compound & case & functional & remark & result \\
\hline
hexagonal Pt2Si3(0001) on an orthorhombic ScAlN2(010) [wurtzite (10-10)] substrate & - & r2SCAN+rVV10 with HSE06 band edges & this method failed a lab check: a barrier's change between two metals on one substrate & n-type Schottky barrier 1.29 eV; p-type Schottky barrier 2.92 eV \\
cubic CoSi(110)/tetragonal NbO2(100) interface & - & r2SCAN+rVV10 & this method failed a lab check: work of separation & work of separation (WoS) 1.34 J m-2 \\
trigonal TiTe2(0001) on an orthorhombic PbO(100) substrate & - & r2SCAN+rVV10 with HSE06 band edges & this method failed a lab check: a barrier's change between two metals on one substrate & n-type Schottky barrier 1.99 eV; p-type Schottky barrier 0.91 eV \\
O_As at the Au(001)/GaAs(001) interface & 1.56×10¹⁴ cm⁻² & DFT (r2SCAN) & an idealized interface; this method failed its lab check on Si and Ge & energy for As-site substitution in the GaAs interior with respect to the main interfacial site 1.10 eV; ΔE vs. main interface site (As site, GaAs atomic layer 8) 1.03 eV; energy on the As site in the fourth atomic layer of GaAs relative to the main interface site 0.68 eV; dopant energy on the As lattice site in the second GaAs atomic layer from the interface, relative to the primary interface site 0.00 eV \\
cubic RuAl(100)/tetragonal BaS3(001) interface & - & r2SCAN+rVV10 & this method failed a lab check: work of separation & work of separation (WoS) 3.74 J m-2 \\
orthorhombic HfSi(001) on a monoclinic YTaO4(010) substrate & - & r2SCAN+rVV10 with HSE06 band edges & this method failed a lab check: a barrier's change between two metals on one substrate & n-type Schottky barrier 0.39 eV; p-type Schottky barrier 5.24 eV \\
CoSi2/Si(001) contact with the sevenfold interface structure and C dopant atoms on interfacial Si sites & 1.69×10¹⁴ cm⁻² & DFT (r2SCAN) & another sort of site lies lower; the contact is strongly strained; an idealized interface; this method failed its lab check & ΔE vs. main interface site (Co site, CoSi2 atomic layer 1) -0.23 eV; energy for Co-site substitution in the CoSi2 interior with respect to the main interfacial site 0.59 eV; energy for Si-site substitution in the CoSi2 interior with respect to the main interfacial site 2.21 eV \\
cubic Co2FeAl(100)/cubic ZnTe(100) interface & - & r2SCAN+rVV10 & this method failed a lab check: work of separation & work of separation (WoS) 1.94 J m-2 \\
rhombohedral YOF(01-12)/tetragonal WSi2(110) interface & - & r2SCAN+rVV10 & this method missed its lab check & total (electronic + ionic) out-of-plane dielectric constant of the film 12.1 \\
a-Ga0.9Dy0.1O1.5 in contact with SiGe3 & - & r2SCAN with hybrid band edges & a learned potential made the glass; this method failed its lab check; 4f levels left out & CBO (Ga0.9Dy0.1O1.5 − SiGe3) 0.419 eV; VBO (SiGe3 − Ga0.9Dy0.1O1.5) 3.65 eV \\
V2Ga5/β-Ga2O3(100) & - & DFT (r2SCAN) & - & interfacial energy γ 1.65 J m-2 \\
P2/c ZnWO4(010) on I-42d SiO2(001) & - & r2SCAN+rVV10 & - & minimum atom–atom distance between film and substrate 1.72 Å; interface dipole barrier -3.08 eV \\